Computed values

When a surface Si atom (bonded to Cl and 2 Si, and to O of the adsorbate; 1.9 Å below the adsorbate-free surface's top heavy atom) beside reacted benzaldehyde (inserted into a surface Si-Si bond) on chlorine-passivated Si(100)-2×1 surface with a single Cl on every dimer atom (θ = 0.85 nm⁻²) is calculated with HSE06 ΔSCF on r²SCAN+rVV10 geometries (remark: its lab check passed, but had no case like this; other products may be lower), the Si 2p3/2 binding energy (referenced to the vacuum level of the adsorbate-free surface, calibrated to one measured line) is 106.59 eV and the Si 2p3/2 CLS relative to the substrate component is 1.52 eV.